{"formula": "Ca2Mn3NiAs4", "sg": "No. 115", "xc": "N12", "remark": "doubtful", "density of states N(E) averaged over approximately E_F ± 0.4 eV [states/eV per atom]": 0.916}
{"formula": "Ti2PdAl8", "sg": "No. 123", "case": "Hf-on-Ti substitution, on 1 of 8 sublattice sites", "xc": "optB88-vdW", "density of states N(E) averaged over approximately E_F ± 0.4 eV [states/eV per atom]": 0.468}
{"formula": "ZnSe", "case": "Ge-on-Se substitution, on 1 of 16 sublattice sites", "xc": "DFT-r2SCAN", "total spin magnetic moment of the cell [Bohr magnetons]": 2, "largest local magnetic moment (spin contribution) [Bohr magnetons]": 0.469}
{"formula": "ZrCoSi", "sg": "No. 129", "case": "As-on-Si substitution, on 1 of 8 sublattice sites", "xc": "DFT-r2SCAN", "lattice parameter along the a axis [angstrom]": 3.741, "cell length c [angstrom]": 6.403, "average of the 4 shortest interatomic distances from the doping site [angstrom]": 2.401, "per-atom volume change ΔV/V_0 [%]": 0.237}
{"formula": "Sc2CdSe4", "sg": "No. 141", "case": "Hf-on-Sc substitution, on 1 of 8 sublattice sites", "xc": "DFT-PBEsol", "lattice parameter along the a axis [angstrom]": 7.901, "cell length c [angstrom]": 11.15, "average of the 6 shortest interatomic distances from the doping site [angstrom]": 2.667, "per-atom volume change ΔV/V_0 [%]": -0.089}
{"formula": "Sc2ZrIn (100) surface", "sg": "No. 139", "case": "8.8 Å thick layer", "xc": "DFT-HSE06", "calculated VBM–CBM gap [eV]": 0.0}
{"formula": "BaCuGa2", "sg": "No. 63", "xc": "DFT-PBEsol", "formation enthalpy [eV per atom]": -0.4}
{"formula": "Fe3PtNi12", "sg": "No. 47", "xc": "PBEsol+DMFT", "largest long-lived d-shell local moment in the paramagnetic state [Bohr magnetons]": 2.530, "max. instantaneous d moment [Bohr magnetons]": 2.753}
{"formula": "TiNb2Mo3", "sg": "P4/mmm", "xc": "PET-OMat-S (machine-learned potential)", "formation enthalpy [eV per atom]": -0.1}
{"formula": "Al3BP3Sb", "sg": "No. 38", "xc": "DFT-HSE06", "calculated largest E_g near the Fermi energy [eV]": 1.380, "calculated energy gap between occupied and unoccupied states [eV]": 1.380}
{"formula": "SnGe3 (110) surface", "sg": "No. 122", "case": "H-passivated thin film, t = 6.3 Å", "xc": "DFT-r2SCAN", "slab thickness between the outermost non-H nuclei [angstrom]": 4.262, "minimum interatomic distance excluding H atoms [angstrom]": 2.433}
{"formula": "HfTaSe2Te2", "sg": "No. 8", "case": "sheet, thickness of 3 layers", "xc": "DFT (LDA)", "density of states N(E) averaged over approximately E_F ± 0.2 eV [states/eV per atom]": 0.452}
{"formula": "ZrNi5As", "sg": "No. 123", "case": "Ga-on-As substitution, on 1 of 4 sublattice sites", "xc": "HISS", "density of states N(E) averaged over approximately E_F ± 0.4 eV [states/eV per atom]": 0.248}
{"formula": "ErV2Ga4 (101) surface", "sg": "No. 139", "case": "4.0 Å thick layer", "xc": "DFT-PBEsol", "calculated VBM–CBM gap [eV]": 0.0}
{"formula": "Fr2Se3 (110) surface", "sg": "No. 36", "case": "13.0 Å thick layer", "xc": "TASK", "E_vac − E_VBM [eV]": 3.6}
{"formula": "Ag12SiGeS2O16", "sg": "No. 119", "xc": "DFT-r2SCAN", "V/N [Å³ per atom]": 14}
{"formula": "CsNbCl6", "sg": "No. 166", "case": "Ta-on-Nb substitution, on 1 of 4 sublattice sites", "xc": "DFT-r2SCAN", "substitution energy E_sub [eV]": -0.6}
{"formula": "ZrNiGe (001) surface", "sg": "No. 62", "case": "3.6 Å thick layer", "xc": "DFT-r2SCAN", "density of states N(E) averaged over approximately E_F ± 0.2 eV [states/eV per atom]": 0.842}
{"formula": "LaNb2Al4", "sg": "No. 139", "case": "neutral vacancy on the La sublattice, supercell size: 28 atoms", "xc": "DFT-HSE06", "density of states N(E) averaged over approximately E_F ± 0.4 eV [states/eV per atom]": 0.559}
{"formula": "Ti2TaW2N5", "sg": "P3m1", "case": "C substituting for N (next to 3 Ta and 3 Ti), 1 in 20", "xc": "DFT-PBEsol", "substitution energy E_sub [eV]": 2.1}
{"formula": "MgZnS2", "sg": "No. 8", "xc": "DFT-PBEsol", "direction-averaged hole mass m_h (harmonic mean) [m₀]": 0.505, "shear modulus (VRH average) [GPa]": 24.20, "Young's modulus (Voigt–Reuss–Hill average) [GPa]": 64.87, "Poisson's ratio (Voigt–Reuss–Hill average)": 0.340, "aggregate compressional wave velocity V_P [km/s]": 5.710, "speed of sound (shear waves, polycrystal) [km/s]": 2.810}
{"formula": "Y3TaPt12", "sg": "P4/mmm", "case": "neutral Y vacancy (site 1 of 2), 32-atom cell, from the pure elements", "xc": "r²SCAN+SOC", "remark": "doubtful: it includes the strain energy of another functional's geometry", "defect formation energy [eV]": 5.8}
{"formula": "Ta2Co3Au2 (0001) surface", "sg": "No. 166", "case": "19.9 Å thick layer", "xc": "HISS", "remark": "doubtful: it includes the strain energy of another functional's geometry", "surface formation energy [J/m²]": 1.4}
{"formula": "Ag4Zn", "sg": "No. 12", "xc": "MACE-MPA-0 (machine-learned potential)", "V/N [Å³ per atom]": 17}